DFT results

Calculations on RbMgAsCl6 (space group P312, #149) with r2SCAN+rVV10 yield a computed direct gap Eg,dir of 3.874 eV. With PET-OMAD-S (machine-learned potential), we obtain for InGaAsBi (space group P3m1, #156) a formation energy from the elements of -0.07 eV/atom. With PET-OMAD-S (machine-learned potential), we obtain for ordered Al0.25Ga0.75As0.25Sb0.75 (space group Pmm2, #25) (remark: without LO-TO splitting) a highest optical phonon frequency at Γ of 328 cm^-1. With HSEsol, we obtain for Y2Ru2Zn (space group Immm) (+3.6% shear strain between [010] and [100]) a computed VBM–CBM gap of 0.00 eV. With SevenNet-l3i5 (machine-learned potential), we obtain for CsLiGeF6 (space group P312, #149) an elastic stiffness c44 of 12.15 GPa, a νH of 0.296, a polycrystalline longitudinal sound velocity of 3.514 km/s, a transverse elastic wave velocity in the polycrystal of 1.893 km/s and a ΘD (elastic) of 242.2 K. With MACE-MPA-0 (machine-learned potential), we obtain for TiAuGa2 (space group P4/mmm, #123) (with the lattice vectors of TiAuAl2) (remark: without LO-TO splitting) a highest optical phonon frequency at Γ of 220 cm^-1. With DFT-PBEsol, we obtain for Co2FeAl (space group P4/mmm) an average volume per atom of 11.1 Å³/atom. With DFT-HSE06, we obtain for ordered Cd0.5Hg0.5S0.25Se0.75 (space group P3m1, #156) a computed VBM–CBM gap of 0.60 eV.